Computed values

Crystal & System & Theory & Remark & Result \\
\hline
V_O–F pair near the amorphous Al$_2$O$_3$/β-Ga$_2$O$_3$(-201) heterointerface & 1.4 Å into the a-Al$_2$O$_3$ from interface 1 & r2SCAN & one site in one model; a lower structure may be missing; not checked against measurements & binding energy (positive if bound) relative to a free F atom (Fermi level at the VBM of β-Ga2O3) 4.57 eV; binding energy (positive if bound) relative to a free F atom (Fermi level at mid-gap of β-Ga2O3) 6.08 eV \\
defect complex of an oxygen vacancy and an added fluorine atom near the a-HfO$_2$/a-Al$_2$O$_3$ heterointerface & 5.0 Å into the a-Al$_2$O$_3$ from interface 1 & r2SCAN & one site in one model; includes a wider rearrangement of the stack; a lower state of another sort isn't counted; an unsure charge correction; a lower structure may be missing; not checked against measurements & energy released on binding a free F atom, with the Fermi level at the valence-band maximum of amorphous HfO$_2$ 4.13 eV; binding energy of F relative to a free F atom (positive if bound), Fermi level at midgap of amorphous HfO$_2$ 6.35 eV \\
a Ge dangling bond (backed by three O) with added F near the interface of GeO2 on Ge(111) & 5.9 Å into the amorphous GeO2 from interface 2 & HISS & one site in one model; its depth differs with its charge; the site was built around H, so may be tight; a lower structure may be missing; not checked against measurements & F detachment energy to a free atom (electron chemical potential at the Ge valence band top, positive if bound) 4.92 eV; E$_b$ vs. free F atom (E$_F$ at Ge midgap, positive if bound) 5.39 eV \\
a Si dangling bond (backed by three N) with added F near the interface of Si3N4 on the polar faces of Al0.25Ga0.75N & 1.0 Å into the amorphous Si3N4 from interface 2, the N face, (000-1), of Al0.25Ga0.75N against Si3N4 & HSE06 & one site in one model; the site was built around H, so may be tight; a lower structure may be missing; not checked against measurements & binding energy with respect to atomic F (positive = exothermic binding), q = 0 → 0 6.58 eV; binding energy with respect to free atomic fluorine (positive if favorable) for a Fermi level at the Al$_{0.25}$Ga$_{0.75}$N valence band edge 4.46 eV; binding energy relative to an isolated F atom with the Fermi level at midgap of Al$_{0.25}$Ga$_{0.75}$N (positive = bound) 5.21 eV; E$_b$ vs. free F atom (E$_F$ = E$_c$ of Al$_{0.25}$Ga$_{0.75}$N, > 0 if bound) 6.31 eV \\
(001) silicon with a Si$_2$N$_2$O overlayer & Si dangling bond (backed by three Si, a centre of the Pb family) with added F near the interface, 0.9 Å deep in Si, measured from interface 1 & HISS & one site in one model; the site was built around H, so may be tight; a lower structure may be missing; not checked against measurements & binding energy with respect to atomic F (positive = exothermic binding), q = 0 → 0 5.48 eV; F detachment energy to a free atom (electron chemical potential at the Si valence band top, positive if bound) 5.29 eV; E$_b$ vs. free F atom (E$_F$ at Si midgap, positive if bound) 5.48 eV; E$_b$ vs. free F atom (E$_F$ = E$_C$ of Si, positive if bound) 5.47 eV \\
V_O–F pair near the monoclinic HfO$_2$(001)/amorphous SiO$_2$ heterointerface & 0.2 Å from interface 1, on the monoclinic HfO$_2$ side & r2SCAN & one site in one model; the defect moves or rebonds away from this site; includes a wider rearrangement of the stack; its depth differs with its charge; not checked against measurements & binding energy with respect to atomic F (positive = exothermic binding), q = +1 → +1 7.23 eV; binding energy with respect to atomic F (positive = exothermic binding), q = -1 → -1 6.42 eV; binding energy (positive if bound) relative to a free F atom (Fermi level at the VBM of monoclinic HfO2) 2.43 eV; binding energy (positive if bound) relative to a free F atom (Fermi level at mid-gap of monoclinic HfO2) 4.72 eV; binding energy (positive if bound) relative to a free F atom (Fermi level at the CBM of monoclinic HfO2) 6.42 eV \\
an N dangling bond (backed by three Ga) with added F near the interface of Al2O3 on GaN(0001) & 1.3 Å into the GaN from interface 2, the N face, (000-1), of GaN against Al2O3 & HISS & one site in one model; the site was built around H, so may be tight; a lower structure may be missing; the passivant doesn't stay bonded at the defect; the defect moves or rebonds away from this site; its depth differs with its charge; not checked against measurements & E$_b$ vs. free F atom (E$_F$ = E$_c$ of GaN, > 0 if bound) 4.24 eV \\
•N≡Ga3 dangling bond with an added F, near the interface of SiO$_2$ on polar-face GaN & 1.0 Å into the GaN from its (000-1) nitrogen-face interface with SiO$_2$ (interface 2) & HSE06 & one site in one model; the site was built around H, so may be tight; a lower structure may be missing; not checked against measurements & binding energy with respect to atomic F (positive = exothermic binding), q = 0 → 0 2.00 eV; binding energy with respect to free atomic fluorine (positive if favorable) for a Fermi level at the GaN valence band edge 2.00 eV; binding energy relative to an isolated F atom with the Fermi level at midgap of GaN (positive = bound) 2.00 eV \\
C on Si's site with added F near the interface of SiO2 on the polar faces of 4H-SiC & 0.8 Å into the 4H-SiC from interface 1, the Si face, (0001), of 4H-SiC against SiO2 & HISS & one site in one model; includes a wider rearrangement of the stack; not checked against measurements & binding energy relative to an isolated F atom (positive if bound) with the Fermi level at the 4H-SiC valence band maximum 5.29 eV \\
sulfur-vacancy–fluorine complex near the interface of amorphous-SiO$_2$-capped monolayer MoS$_2$ & z = 1.5 Å into the MoS$_2$ monolayer, with z = 0 at interface 1 & HISS & one site in one model; not checked against measurements & binding energy with respect to atomic F (positive = exothermic binding), q = +1 → +1 5.42 eV; binding energy with respect to atomic F (positive = exothermic binding), q = 0 → 0 4.44 eV; binding energy (positive if bound) relative to a free F atom, Fermi level at the VBM of monolayer MoS$_2$ 5.37 eV; energy released on binding a free F atom, Fermi level at the middle of the monolayer MoS$_2$ band gap 4.44 eV \\
germanium dangling bond with three germanium neighbors after fluorine addition, close to the interface of SiO$_2$ with Ge(001) & 1.0 Å deep in Ge, measured from interface 2 & HISS & one site in one model; the site was built around H, so may be tight; a lower structure may be missing; not checked against measurements & binding energy with respect to atomic F (positive = exothermic binding), q = 0 → 0 4.48 eV; F detachment energy to a free atom (electron chemical potential at the Ge valence band top, positive if bound) 4.48 eV; E$_b$ vs. free F atom (E$_F$ at Ge midgap, positive if bound) 4.21 eV; E$_b$ vs. free F atom (E$_F$ = E$_C$ of Ge, positive if bound) 3.74 eV \\
oxygen-vacancy–fluorine complex near the interface of amorphous-HfO$_2$-capped monolayer WS$_2$ & 1.1 Å into the a-HfO$_2$ from interface 1 & HSE06+D3(BJ) & one site in one model; not checked against measurements & binding energy with respect to atomic F (positive = exothermic binding), q = +1 → +1 7.14 eV \\
an O vacancy with added F near the interface of Al2O3 on Al0.25Ga0.75N(0001) & 1.1 Å into the amorphous Al2O3 from interface 2, the N face, (000-1), of Al0.25Ga0.75N against Al2O3 & r2SCAN & one site in one model; the defect moves or rebonds away from this site; not checked against measurements & binding energy with respect to atomic F (positive = exothermic binding), q = +1 → +1 7.24 eV; binding energy relative to an isolated F atom with the Fermi level at midgap of Al$_{0.25}$Ga$_{0.75}$N (positive = bound) 6.75 eV; E$_b$ vs. free F atom (E$_F$ = E$_c$ of Al$_{0.25}$Ga$_{0.75}$N, > 0 if bound) 5.31 eV \\
N dangling bond (back-bonded to two Si atoms) with added F near the Si$_3$N$_4$/Si(001) interface & 1.4 Å into the a-Si$_3$N$_4$ from interface 2 & r2SCAN & one site in one model; the site was built around H, so may be tight; a lower structure may be missing; not checked against measurements & F detachment energy to a free atom (electron chemical potential at the Si valence band top, positive if bound) 2.06 eV; E$_b$ vs. free F atom (E$_F$ at Si midgap, positive if bound) 1.68 eV; E$_b$ vs. free F atom (E$_F$ = E$_C$ of Si, positive if bound) 1.30 eV \\
an N vacancy with added F near the interface of Si3N4 on the polar faces of GaN & 6.0 Å into the GaN from interface 2, the N face, (000-1), of GaN against Si3N4 & r2SCAN & one site in one model; not checked against measurements & binding energy with respect to atomic F (positive = exothermic binding), q = +1 → +1 3.94 eV; binding energy with respect to atomic F (positive = exothermic binding), q = 0 → 0 4.60 eV; binding energy with respect to free atomic fluorine (positive if favorable) for a Fermi level at the GaN valence band edge 6.22 eV; binding energy relative to an isolated F atom with the Fermi level at midgap of GaN (positive = bound) 5.04 eV; E$_b$ vs. free F atom (E$_F$ = E$_c$ of GaN, > 0 if bound) 4.54 eV \\
C on O's site with added F near the interface of amorphous HfO2 on amorphous InGaZnO4 & 0.9 Å into the amorphous InGaZnO4 from interface 1 & r2SCAN & one site in one model; not checked against measurements & binding energy with respect to atomic F (positive = exothermic binding), q = -1 → -1 4.55 eV \\